We ran derived from r²SCAN and from AFQMC on cohesion (with the RPA's size correction) on Li1 N2 P1 in Pna2₁ and found that its E_coh/V (AFQMC) is 0.501 eV/Å³.